Simulation summary

formula	space group	case	functional	result
SrRhTeO6	#149	(0001) surface, half a plane of Sr termination above 3 O, from the bulk band edges	hybrid DFT (HSE06)	ionization potential 4.5 eV
ordered In0.5Ga0.5N	#26	(110) surface, InGaN2 termination above InGaN2, from the bulk band edges	DFT (r2SCAN)	electron affinity 4.5 eV